the reaction CH2OH* → HCHO* + H* on Si-terminated C49-TiSi2(021) (axes a < c < b) by harmonic transition-state theory on RPBE//rev-vdW-DF2 => log10 of the forward rate constant in s⁻¹ (200 °C) 6.8, log10 of the forward rate constant in s⁻¹ (300 °C) 7.9, log10 of the forward rate constant in s⁻¹ (400 °C) 8.7
bare ruthenium(0001), RuO4 adsorbed on a full inhibitor layer of benzenethiol (bound by PhSH → C6H5* + S* + ½ H2; 1.9 per nm²), less one molecule per cell,, 1.57 nm² periodic slab model by transition-state theory on r2SCAN+rVV10 (remark: not checked against measurements; with estimated vibrations) => log10 of the prefactor of molecular desorption in s⁻¹ (250 °C) 17.7
polar orthorhombic (Pca21) HfO₂ with Sc on 18.8% of the cation sites and compensating vacancies on 4.69% of the O sites, zero external stress, one special quasi-random Hf₂₆Sc₆O₆₁ cell, domain-wall-free switching with interchange of the spacer and polar layers by r2SCAN+rVV10 (remark: the polar phase is strongly distorted; a more distorted form of the stress-free polar phase is lower) => mean travel of the anions relative to the cations 0.408 Å, effective charge of an anion over its travel -1.99 e
single gas-phase pair of neutral Zn and Ba atoms, lowest electronic state obtained, classical binary collision, repulsive part of the potential only, energy in the centre-of-mass frame by scalar-relativistic LDA (remark: not checked against measurements) => momentum-transfer cross section (at 100 eV) 4.60 Å², momentum-transfer cross section (at 300 eV) 2.88 Å², momentum-transfer cross section (at 1000 eV) 1.62 Å², momentum-transfer cross section (at 3000 eV) 0.860 Å²
clean (110) surface of tungsten, surface W atom (bonded to 10 W, and to O of the adsorbate; 0.1 Å above the adsorbate-free surface's top heavy atom; one of 2 alike) beside intact adsorbed tricarbonyl(2,3-dimethylbutadiene)ruthenium, surface concentration Γ = 0.88 nm⁻² by PBEsol ΔSCF on r2SCAN+rVV10 geometries (remark: its lab check passed, but had no case like this; at best metastable, as a reacted form is lower) => core-level W 4f7/2 binding energy (from the Fermi level, calibrated to one measured line) 31.37 eV, core-level W 4f7/2 binding-energy shift (relative to the substrate's own line) -0.03 eV
AlH2 adsorbed on Mo(110) by optB88-vdW//rev-vdW-DF2 (remark: the same calculation in rev-vdW-DF2 missed its lab check; some starts fell apart, so it may be short-lived) => formation energy (against Al(s) and H2(g)) -1.42 eV
pristine α-Al₂O₃(0001), surface O atom (bonded to 2 Al, and to Si of the adsorbate; 0.5 Å above the adsorbate-free surface's top heavy atom) beside reacted SiMe2(NMe2)2 (split into C4H12NSi (on Al and O) and C2H6N (on Al)), surface concentration Γ = 0.73 nm⁻² by r2SCAN on r2SCAN+rVV10 geometries (remark: other products may be lower) => Bader charge of O (ground state) -1.66 e, Bader charge of O (with the core hole, counting its charge) -0.96 e
vacant O site near the boundary between non-crystalline HfO₂ and non-crystalline In₃GaZn₂O₈, 6.4 Å deep in a-In₃GaZn₂O₈ from interface 1, bonded to 1 Ga, 2 In and 1 Zn, for E_F at the valence band edge of a-In₃GaZn₂O₈ and O₂ molecules as the reservoir by HISS (remark: one site in one model; not converged with the cell's size; not checked against measurements) => formation energy (charge +1) 1.41 eV